ScRe3Si8 [P4/mmm] was studied in r²SCAN, where its density equals 8.53 g/cm³, its energy above competing phases equals 200 meV/atom, its cohesive energy equals 5.57 eV/atom and its states at Fermi level equals 0.34 per eV per atom.

Within r²SCAN, RbNa(N3)2 [I4/mcm, #140] is found to have a density of 2.21 g/cm³, an energy above competing phases of 38 meV/atom and a cohesive energy of 3.94 eV/atom.

KRh2P2 [I4/mmm, #139] was studied in HSEsol, where its density equals 5.26 g/cm³ and its energy above competing phases equals -48 meV/atom.

Within r2SCAN+rVV10, FeTiTe [F-43m, #216] is found to have a density of 7.77 g/cm³, an energy above competing phases of 130 meV/atom and a cohesive energy of 4.55 eV/atom.

NaNb2H7 [Cmcm] was studied in PBE, where its density equals 4.38 g/cm³, its energy above competing phases equals -7 meV/atom, its cohesive energy equals 3.29 eV/atom and its states at Fermi level equals 0.21 per eV per atom.

trigonal rubidium hexafluorogermanate was studied in r2SCAN+rVV10, where its density equals 4.38 g/cm³, its energy above competing phases equals -69 meV/atom and its cohesive energy equals 4.28 eV/atom.

Ba2AuP [P6_3/mmc, #194] was studied in r²SCAN, where its density equals 5.62 g/cm³ and its cohesive energy equals 3.76 eV/atom.

Within r²SCAN, NiAs-type vanadium phosphide [P6_3/mmc, #194] (nonmagnetic calculation) is found to have a density of 5.12 g/cm³, a cohesive energy of 4.92 eV/atom and a states at Fermi level of 0.61 per eV per atom. Measurements on VP (P63/mmc) find a density of 5 g/cm³ (specific gravity).

Within r²SCAN, TiO [P-62m] is found to have a density of 5.17 g/cm³, an energy above competing phases of -70 meV/atom, a cohesive energy of 6.57 eV/atom and a states at Fermi level of 0.09 per eV per atom. In the lab, TiO (phase not stated) shows a density of 4.958 g/cm³ (298 K) and a cohesive energy of 1238.8 kJ/mol (atomisation enthalpy at 298 K).

Within r²SCAN, Mn2NiGaC [P4/mmm, #123] is found to have a density of 7.04 g/cm³, an energy above competing phases of 114 meV/atom, a cohesive energy of 4.44 eV/atom and a states at Fermi level of 0.54 per eV per atom.

TiNiIn2 [Cmcm] was studied in r²SCAN, where its density equals 7.79 g/cm³, its energy above competing phases equals 163 meV/atom, its cohesive energy equals 3.68 eV/atom and its states at Fermi level equals 0.36 per eV per atom.

Ba2PBr [P63/mmc] was studied in r2SCAN+rVV10, where its density equals 4.32 g/cm³, its energy above competing phases equals 15 meV/atom and its cohesive energy equals 4.21 eV/atom. In experiments on Ba2PBr (anti-α-NaFeO2 type, R-3m), the density is 4.33 g/cm³.

Within r2SCAN+rVV10, KVMoF6 [Pmmm, #47] is found to have a density of 3.63 g/cm³, an energy above competing phases of 99 meV/atom and a cohesive energy of 4.78 eV/atom.

Within HSE06, Ac2MnPdO6 [Fm-3m] is found to have a density of 9.28 g/cm³.

Within r2SCAN+rVV10, NiSe3I2 [P-1, #2] is found to have a density of 5.21 g/cm³, an energy above competing phases of 127 meV/atom and a cohesive energy of 2.70 eV/atom.

LaZnSn [P63/mmc] was studied in r²SCAN, where its density equals 6.77 g/cm³, its energy above competing phases equals 45 meV/atom, its cohesive energy equals 3.61 eV/atom and its states at Fermi level equals 0.66 per eV per atom.

Sc4NiAlSi4 [Amm2, #38] (nonmagnetic calculation) was studied in r²SCAN, where its density equals 3.74 g/cm³, its cohesive energy equals 5.07 eV/atom and its states at Fermi level equals 0.49 per eV per atom.

scheelite-type lithium scandium tetrafluoride was studied in r²SCAN, where its density equals 3.42 g/cm³, its energy above competing phases equals -9 meV/atom and its cohesive energy equals 5.42 eV/atom.

Within r2SCAN+rVV10, PaF5 [I4/m] is found to have a density of 6.00 g/cm³, an energy above competing phases of 6 meV/atom and a cohesive energy of 5.86 eV/atom. Measurements on PaF5 (tetragonal, I-42d) find a density of 6.28 g/cm³.

magnesium ferrite [R3m, #160] was studied in r2SCAN+U, where its density equals 4.45 g/cm³ and its energy above competing phases equals 26 meV/atom. Experiment gives MgFe2O4 (cubic, Fd-3m) a density of 4.52 g/cm³.

Li3Mn2In3O8 [P3m1, #156] was studied in r2SCAN+U, where its density equals 5.46 g/cm³ and its energy above competing phases equals 27 meV/atom.

CaPd2AuBi [P4/nmm] was studied in r²SCAN, where its density equals 9.99 g/cm³, its cohesive energy equals 3.67 eV/atom and its states at Fermi level equals 0.35 per eV per atom.

Within r²SCAN, ReAl [P4/nmm, #129] is found to have a density of 12.55 g/cm³, an energy above competing phases of -25 meV/atom, a cohesive energy of 5.93 eV/atom and a states at Fermi level of 0.15 per eV per atom.

Sr2Eu2Sb2O [I4/mmm] was studied in r²SCAN, where its density equals 5.92 g/cm³, its energy above competing phases equals -21 meV/atom, its cohesive energy equals 4.11 eV/atom and its states at Fermi level equals 0.07 per eV per atom.